1. Sr13Si14O(001) surface (space group C2/m), outermost layer Si, subsurface 2 Sr: DFT (r2SCAN) electron work function 3.31 eV
2. KNaNdNbO5 (space group P4/nmm), (100) surface, ending in 2 O over KNaNdNbO, from the bulk band edges: hybrid DFT (HSE06) (remark: 4f levels left out) EA 0.16 eV
3. Sn2H3CPO3Cl2(01-1) surface (space group P-1), outermost layer SnH, subsurface Cl, from the bulk band edges: r2SCAN+rVV10 EA 2.30 eV
4. Cr0.25Ru0.75O2 (space group P42/mnm), random alloy: r2SCAN+U volume per atom 10.4 Å³/atom